Calculated properties

1. Bi2SO5 [P1], at 5 GPa: rMS-RPBEl electron effective mass m* 0.63 m₀
2. B6As5Sb [Pm], -3% biaxial strain in the (100) plane, other dimensions held: TASK electron effective mass m* 0.29 m₀